DFT results

A surface Hf atom (bonded to 4 O, and to 2 F of the adsorbate; 0.8 Å below the adsorbate-free surface's top heavy atom) beside reacted BF3 (split into BF2 (on Hf and O) and F (on Hf)) on pristine (001) facet of m-HfO2 (0.95 nm⁻² coverage) was studied in r2SCAN ΔSCF on r2SCAN+rVV10 geometries (remark: its lab check passed, but had no case like this; the surface is metastable, as it has a lower form; other products may be lower; less sure for a transition metal in a compound), where its core-level Hf 4f7/2 binding-energy shift (relative to the substrate's own line) equals 0.28 eV, its initial-state part of the Hf 4f7/2 shift (relative to the substrate's own line) equals -0.09 eV and its final-state (screening) part of the Hf 4f7/2 shift (relative to the substrate's own line) equals 0.37 eV.
A Hf atom (in C13H17HfO; bonded to O and 10 C, and to O of the surface) of reacted Hf(MeCp)2Me(OMe) (split into C13H17HfO (on O) and CH3 (on Cu)) on pristine Cu2O (111) facet (0.81 nm⁻² coverage) was studied in HSE06 ΔSCF on r2SCAN+rVV10 geometries (remark: not checked against measurements; another termination may be more stable; the surface is metastable, as it has a lower form; includes a rearrangement of the slab; other products may be lower; less sure, as electrons probably drifted into a level that the hole pulls down; less sure for a transition metal in a compound), where its core-level Hf 4f7/2 binding-energy shift (relative to Hf bonded to O and 11 C in gaseous Hf(MeCp)2Me(OMe)) equals 0.77 eV.
A Hf atom (in C2H7Cl2HfN2; bonded to 2 N and 2 Cl, and to 2 O of the surface) of the adsorbed product of the step O-HfCl3* + Me2NNH2 → O-HfCl2(NHNMe2)* + HCl (earlier: HfCl4 binds at O-H and loses Cl as HCl) on α-cristobalite SiO2 (101) with silanol number α_OH = 4.9 nm⁻² (single silanols) (0.61 nm⁻² coverage) was studied in r2SCAN ΔSCF on r2SCAN+rVV10 geometries (remark: not checked against measurements; the product may have lower forms; less sure for a transition metal in a compound), where its core-level Hf 4f7/2 binding-energy shift (relative to Hf bonded to 4 Cl in gaseous HfCl4) equals -1.93 eV, its initial-state part of the Hf 4f7/2 shift (relative to Hf bonded to 4 Cl in gaseous HfCl4) equals -1.24 eV and its final-state (screening) part of the Hf 4f7/2 shift (relative to Hf bonded to 4 Cl in gaseous HfCl4) equals -0.69 eV.
A Hf atom (in C16H41HfN4; bonded to 4 N, and to O of the surface) of reacted Hf(NEt2)4 (turned into C16H41HfN4 (with H from the slab, on O)) on amorphous Al2O3 with a surface OH density of 7.2 nm⁻² (0.45 nm⁻² coverage) was studied in PBEsol ΔSCF on r2SCAN+rVV10 geometries (remark: not checked against measurements; one small patch, and a learned potential made the glass; the surface is metastable, as it has a lower form; other products may be lower; less sure for a transition metal in a compound), where its core-level Hf 4f7/2 binding-energy shift (relative to Hf bonded to 4 N in gaseous Hf(NEt2)4) equals -0.05 eV.
Within r2SCAN ΔSCF on r2SCAN+rVV10 geometries, a Hf atom (bonded to 4 N, and to 2 F of the surface) of intact adsorbed Hf(NMe2)4 on AlN(10-10), with one F on each top Al and one H on each top N (coverage 1.08 per nm²) (remark: not checked against measurements; less sure for a transition metal in a compound) is found to have a core-level Hf 4f7/2 binding-energy shift (relative to Hf bonded to 4 N in gaseous Hf(NMe2)4) of 1.39 eV, an initial-state part of the Hf 4f7/2 shift (relative to Hf bonded to 4 N in gaseous Hf(NMe2)4) of 2.22 eV and a final-state (screening) part of the Hf 4f7/2 shift (relative to Hf bonded to 4 N in gaseous Hf(NMe2)4) of -0.83 eV.
A Hf atom (bonded to 4 Cl, and to 2 O of the surface) of intact adsorbed HfCl4 on bare (010) face of beta-Ga2O3 (0.73 nm⁻² coverage) was studied in HSE06 ΔSCF on r2SCAN+rVV10 geometries (remark: not checked against measurements; the surface is metastable, as it has a lower form; at best metastable, as a reacted form is lower; a bond of the surface opens; less sure for a transition metal in a compound), where its core-level Hf 4f7/2 binding-energy shift (relative to Hf bonded to 4 Cl in gaseous HfCl4) equals -1.16 eV.
Within r2SCAN ΔSCF on r2SCAN+rVV10 geometries, a Hf atom (in C4H12HfN2; bonded to 2 N, and to 3 O of the surface) of the adsorbed product of the step O-H* + O-Hf(NMe2)3* → (O)2Hf(NMe2)2* + HNMe2 (earlier: Hf(NMe2)4 binds at O-H and loses NMe2 as HNMe2) on amorphous InGaZnO4 with 6.9 OH per nm² (coverage 0.86 per nm²) (remark: not checked against measurements; one small patch, and a learned potential made the glass; the surface is metastable, as it has a lower form; the product may have lower forms; less sure for a transition metal in a compound) is found to have a core-level Hf 4f7/2 binding-energy shift (relative to Hf bonded to 4 N in gaseous Hf(NMe2)4) of -0.11 eV, an initial-state part of the Hf 4f7/2 shift (relative to Hf bonded to 4 N in gaseous Hf(NMe2)4) of 0.59 eV and a final-state (screening) part of the Hf 4f7/2 shift (relative to Hf bonded to 4 N in gaseous Hf(NMe2)4) of -0.70 eV.
Within r2SCAN ΔSCF on r2SCAN+rVV10 geometries, a Hf atom (bonded to O, H and 11 C, and to Mo of the surface) of intact adsorbed Hf(MeCp)2Me(OMe) on bare Mo(110) (coverage 0.65 per nm²) (remark: not checked against measurements; partly dissociated, with a bond stretched by over 18%; at best metastable, as a reacted form is lower; less sure for a transition metal in a compound) is found to have a core-level Hf 4f7/2 binding-energy shift (relative to Hf bonded to O and 11 C in gaseous Hf(MeCp)2Me(OMe), after adding the adsorbate-free surface's work function) of 0.16 eV, an initial-state part of the Hf 4f7/2 shift (relative to Hf bonded to O and 11 C in gaseous Hf(MeCp)2Me(OMe), after adding the adsorbate-free surface's work function) of 2.53 eV and a final-state (screening) part of the Hf 4f7/2 shift (relative to Hf bonded to O and 11 C in gaseous Hf(MeCp)2Me(OMe), after adding the adsorbate-free surface's work function) of -2.37 eV.
Within HSE06 ΔSCF on r2SCAN+rVV10 geometries, a Hf atom (in C6H16HfN2; bonded to 2 N, and to 3 O of the surface) of the adsorbed product of the step O-H* + O-Hf(NEtMe)3* → (O)2Hf(NEtMe)2* + HNEtMe (earlier: Hf(NEtMe)4 binds at O-H and loses NEtMe as HNEtMe) on amorphous Ta2O5 with a surface OH density of 4.7 nm⁻² (0.79 nm⁻² coverage) (remark: not checked against measurements; one small patch, and a learned potential made the glass; the surface is metastable, as it has a lower form; the product may have lower forms; less sure for a transition metal in a compound) is found to have a core-level Hf 4f7/2 binding-energy shift (relative to Hf bonded to 4 N in gaseous Hf(NEtMe)4) of 0.30 eV.
Within RPBE ΔSCF on r2SCAN+rVV10 geometries, a Hf atom (bonded to 4 N, and to 2 Pd of the surface) of intact adsorbed Hf(NMe2)4 on adsorbate-free Pd(111) (0.95 nm⁻² coverage) (remark: not checked against measurements; less sure for a transition metal in a compound) is found to have a core-level Hf 4f7/2 binding-energy shift (relative to Hf bonded to 4 N in gaseous Hf(NMe2)4, after adding the adsorbate-free surface's work function) of 0.12 eV.
Within r2SCAN ΔSCF on r2SCAN+rVV10 geometries, a Hf atom (bonded to 4 N, and to As of the surface) of intact adsorbed Hf(NMe2)4 on bare GaAs(110) (coverage 0.74 per nm²) (remark: not checked against measurements; less sure for a transition metal in a compound) is found to have a core-level Hf 4f7/2 binding-energy shift (relative to Hf bonded to 4 N in gaseous Hf(NMe2)4) of 0.77 eV, an initial-state part of the Hf 4f7/2 shift (relative to Hf bonded to 4 N in gaseous Hf(NMe2)4) of 2.32 eV and a final-state (screening) part of the Hf 4f7/2 shift (relative to Hf bonded to 4 N in gaseous Hf(NMe2)4) of -1.55 eV.